First-principles data

Compound	Space group	System	Theory	Remark	Result
moly disilicide	I4/mmm, #139	(110)-plane stacking fault, with a shift of 1/4[1-11], under 2% tensile biaxial strain in the plane	LDA on r²SCAN geometries	the same calculation in r2SCAN missed its lab check	planar fault energy 186 mJ/m²
4H-carborundum	-	W_C defect, on the 2b site with 4 Si neighbours at a mean 1.88 Å, in the growth that favours it most, with chemical potentials relative to the elements of -0.15 eV for W and -0.2 eV for C	r²SCAN with HSE06 band edges	not converged with the cell's size; not checked against measurements	ΔEf(q = +2) with the Fermi energy at the VBM 6.23 eV; ΔEf(q = +1) with the Fermi energy at the VBM 7.54 eV; ΔEf(q = 0) with the Fermi energy at the VBM 9.41 eV; ΔEf(q = -1) with the Fermi energy at the VBM 12.40 eV; ΔEf(q = -2) with the Fermi energy at the VBM 15.72 eV; formation energy with the Fermi level at midgap 9.11 eV
alpha-quartz SiO2	P3221	Ge on Si's site next to a vacancy of O, charge +2	r²SCAN	-	Bader partial charge q on one silicon atom lying 3.3 Å from the defect center 3.26 e; Bader partial charge q on one oxygen atom lying 3.5 Å from the defect center -1.36 e; Bader partial charge q on one silicon atom lying 3.8 Å from the defect center 3.25 e; Bader partial charge q on one oxygen atom lying 4.2 Å from the defect center -1.67 e; Bader partial charge q on one silicon atom lying 4.3 Å from the defect center 3.25 e; Bader partial charge q on one oxygen atom lying 4.8 Å from the defect center -1.62 e
CHOH* dissociation into CH* and OH* on Rh(211)	-	-	rev-vdW-DF2	this method missed its lab check	activation barrier relative to the adsorbed reactant 0.98 eV
clean α-Al₂O₃(0001) surface	-	etch step (*Br)2(*O)3AlBr → the surface without it + AlBr3(g) (AlBr3 leaving; once the site has reacted with 3 HBr), 1.37 nm² cell	r²SCAN+rVV10	not checked against measurements; other bonds change too	ΔEr (final state: separated products) 5.86 eV
wurtzite GaN	P63mc	Tc on Ga's site, in its lowest form at each charge	DD-r²SCAN	not checked against measurements	E(2+/+) - E_VBM 1.78 eV; rate of change with pressure of ET − EV for the (+2/+1) level -7 meV/GPa; linear pressure coefficient of E_CBM − ε(+2/+1) 45 meV/GPa
Ru(0001), with a quarter layer of O in hcp hollows (2×2)	-	C atom (bonded to 3 H and O; one of 4 alike) of intact adsorbed Hf(OMe)4, coverage 0.99 per nm²	PBEsol ΔSCF on r²SCAN+rVV10 geometries	its lab check passed, but had no case like this	C 1s XPS peak position on a Fermi-referenced binding-energy scale calibrated with one measured line 285.75 eV
the aqueous cleavage of the Si-O bond of Si(OH)2-O in the ring Si(OH)2O(Si(OH)2O)2 (a cluster model of strained SiO2) by HF with H3O⁺	-	3 further explicit waters, etchant at 1 mol/L, its parts already together, associative path	LC-ωPBE-D3(BJ)/SMD//B3LYP-D4	this method missed its lab check; the change with temperature is unreliable	log₁₀(k_TST/s⁻¹) per bond (80 °C, [preassociated etchant] = 1 M) 3.1
reaction GaH(NH₂)(g) + e⁻ → GaH(g) + NH₂⁻(g)	-	-	r²SCAN-D4//ωB97X-D3(BJ)	not checked against measurements	thermochemical threshold at 0 K 1.74 eV
(2×1)-reconstructed Si(100) surface with one Si–NH₂ and one Si–H per dimer, all Si–NH₂ on the same side of the row	-	F atom (bonded to Si of the surface; one of 2 alike) of reacted F2 (split into 2 × F (on Si)), coverage 0.85 per nm²	r²SCAN ΔSCF on r²SCAN+rVV10 geometries	not checked against measurements; other products may be lower	F 1s XPS chemical shift referenced to the F-bonded F atom of gas-phase F₂ -6.83 eV; fluorine 1s binding energy shift excluding final-state relaxation (measured from F bonded to one neighbouring F in F₂ vapour) -3.79 eV; core-hole screening component of the F 1s XPS shift relative to F-bonded F in gaseous F₂ -3.04 eV
IrSb	P6₃/mmc, #194	r2SCAN structure	r²SCAN	the lattice has imaginary phonons at 295 K in one or more functionals	average carrier speed at the Fermi level 9.01 ×10⁵ m/s
NH₂/NH-terminated β-Si₃N₄(0001) (6.0 NH₂ nm⁻², 6.0 NH nm⁻²)	-	band of the N-H stretch of hydrogen-bonded NH2 bonded to two Si (the higher in wavenumber of 2 such; one mode per cell) at the reacting site after the step N-H* + MoF6 → N-MoF5* + HF, 1.5 nm² cell	GGA-PBEsol	not checked against measurements; the product may have lower forms; rough, from few k-points	infrared intensity per cell, sum of the two in-plane polarizations 930 km/mol
(112̄0)-cut slab of B4 (wurtzite, P63mc) ZnO with 10 cationic layers and vacuum on both sides	-	bare	r²SCAN+rVV10	not checked against measurements	surface stress fxx (x along the 5.20 Å cell edge, tensile > 0) -0.79 N/m; tension-positive surface stress at right angles to the cell's 5.20 Å side -0.22 N/m; surface shear stress magnitude along the 5.20 Å cell vector 0.00 N/m
gaseous AlCl3	-	name: aluminium trichloride	ωB97M-V//ωB97X-D3(BJ)	-	positive-ion energy change on relaxing from the neutral's geometry -0.49 eV; energy of the relaxed anion relative to the anion at the neutral geometry -1.17 eV
amorphous Si₂₈B₆P₄O₇₅ (BPSG, 3 B : 2 P : 14 Si)	-	one Kr atom, at one cell's lowest site, centred 3.02 Å from the nearest atom of the undisturbed glass, closest contact Kr to O 3.15 Å	r²SCAN+rVV10	not checked against measurements; the glass is a bond-switching model	solution energy (relative to the free gas, negative if bound) -0.23 eV; solution-energy zero-point correction ΔE_ZPE 0.01 eV
amorphous InGaZnO4 with 6.9 OH per nm²	-	Cl atom (bonded to Mo, and to Ga of the surface; accepting an H bond from O) of intact adsorbed MoO2Cl2, coverage 0.86 per nm²	PBEsol ΔSCF on r²SCAN+rVV10 geometries	not checked against measurements; one small patch, and a learned potential made the glass; the surface is metastable, as it has a lower form; partly dissociated, with a bond stretched by over 18%; at best metastable, as a reacted form is lower; a bond of the surface opens	Cl 2p3/2 core-level shift with respect to Mo-bound Cl in gaseous MoO₂Cl₂ -3.00 eV
isolated Al atom dissolved in a-SiOₓ of composition x = 1.75	-	charge 0, mean over cells	r²SCAN	the glass is a bond-switching model	M_tot at the migration IS 1 Bohr magnetons; distance between Al and the closest neighboring atom in the initial configuration for migration 1.69 Å; distortion energy of the amorphous matrix in the initial state of migration 11.52 eV
surface step MoCl₄* + SiCl₃* → MoCl₃* + SiCl₄* on the silicon-terminated (110) face of Mo₃Si	-	-	harmonic transition-state theory on optB88-vdW//rev-vdW-DF2	the same calculation in rev-vdW-DF2 missed its lab check on barriers; further bonds break past the saddle	200 °C forward rate constant per site at unit coverages, log10(k/s⁻¹) 1.5; 300 °C forward rate constant per site at unit coverages, log10(k/s⁻¹) 3.5; 400 °C forward rate constant per site at unit coverages, log10(k/s⁻¹) 4.9; log10 of the backward rate constant in site⁻¹ s⁻¹ at 300 °C and unit coverages 9.1
thermal atomic layer deposition of CoSi₂ from CoCl₂, followed by SiCl₄ and then H₂, on the Si-terminated CoSi₂(111) surface	-	doses: 10 Pa for 2 s then 100 Pa for 10 s then 100 Pa for 10 s, with 5 s purges	a mean-field microkinetic model on rev-vdW-DF2 (worse than guessing on published processes)	this model missed its lab check; growth from the precursor alone may be false; some by-products' volatility is assumed; saturation is unsure, as dense layers rebuild the surface; self-limited growth, off the film's composition; growth may be false, as a reactant would probably just condense	net GPC (Co, 100 °C) 1.1 atoms/nm²; net GPC (Si, 100 °C) 0.00 atoms/nm²; net GPC (Co, 200 °C) 2.5 atoms/nm²; net GPC (Si, 200 °C) 0.00 atoms/nm²
intermediate 2 of the aqueous Si(NH₂)₃-NHSiF₃ + HF₂⁻ reaction (silicon nitride cluster model, Si–N cleavage)	-	3 further explicit waters, etchant at 1 mol/L, associative path; at this point: adduct	B3LYP-D4/C-PCM	-	Si-N bond distance (bond to the leaving group) 1.874 Å; Si–F bond distance (new bond) 1.809 Å; entering group–reaction centre–leaving group bond angle 179 degrees
Mg-substituted wurtzite ZnS (8.33% cation-site substitution)	-	stress-free, one quasi-random Zn44Mg4S48 cell, single domain	GGA-PBEsol	not checked against measurements	e33 piezoelectric coefficient 0.22 C/m2; e31 piezoelectric coefficient -0.17 C/m2; e15 piezoelectric coefficient -0.11 C/m2; e31,f -0.24 C/m2
amorphous InZnO_x (In/Zn = 1/2)	-	Zn atom (bonded to 5 O; 3.65 Å from the defect) at an O vacancy holding one H (charge +1; as H on metal; the missing O was bonded to 2 In and 2 Zn; nearest metals Zn at 1.9 Å, In at 2.1 Å, In at 2.3 Å, Zn at 2.9 Å and Zn at 3.5 Å)	HSE06 on r²SCAN geometries	such values missed their lab check; a learned potential made the glass	zinc-67 quadrupolar coupling C_Q -17.2 MHz
[VOF(OH)(H₂O)₃]⁺(aq) + HF(aq) ⇌ [VOF₂(H₂O)₃]⁺(aq) + H₂O	-	-	ωB97M-V/C-PCM//B3LYP-D4 with no outer waters	not checked against measurements, and ωB97M-V/SMD's mean absolute error on binding constants is 8.1 log units	log10(Keq) at T = 25 °C -0.8
the gas-phase reaction IrI3 → IrI2 + I	-	-	a collision-limit estimate on ωB97M-V//PBE0-D3(BJ)	not checked against measurements; a ground state's spin is unsure; spin-orbit coupling is treated only roughly	log₁₀ of the upper-bound high-pressure-limit rate coefficient in s⁻¹ at 200 °C 0.4; log₁₀ of the upper-bound high-pressure-limit rate coefficient in s⁻¹ at 300 °C 3.0; log₁₀ of the upper-bound high-pressure-limit rate coefficient in s⁻¹ at 400 °C 4.8